{"formula": "Sr/Mo co-doped tetragonal HfO2 (P42/nmc) with 3.12% Sr and 3.12% Mo on the cation sites", "case": "stress-free, Hf30SrMoO64 SQS supercell, one configuration", "xc": "r²SCAN+rVV10", "remark": "the tetragonal cell is distorted, and is tetragonal only on average", "Bader charge of Sr (average) [e]": 1.59, "Bader charge of Hf (average) [e]": 2.74, "Bader charge of Mo (average) [e]": 2.81, "Bader charge of O (average) [e]": -1.35}
{"formula": "Sr-doped m-ZrO2 (space group P21/c), 3.12 cat.% Sr, with 1.56% compensating and 3.12% uncompensated vacancies on the O sites", "case": "stress-free, Zr31SrO61 SQS supercell, one configuration", "xc": "r²SCAN+rVV10", "Bader charge of Sr (average) [e]": 1.52, "Bader charge of Zr (average) [e]": 2.60, "Bader charge of O (average) [e]": -1.35}